Calculated properties

Within PBE, tetragonal NbTaLi$_2$O$_6$ in P4/m, #83 (under an applied pressure of 3 GPa) is found to have a m$_e$* of 0.46 m0.
monoclinic Cr$_2$NaS$_4$ in P2/m, #10 was studied in r2SCAN, where its V/N equals 20 Å3/atom.